Computed values

α-molybdenum diboride, substitutional Zr on the Mo site (ZrMo), substitution level 1/18 | LDA (remark: doubtful: it includes the strain energy of another functional's geometry) | substitution energy: -2.05 eV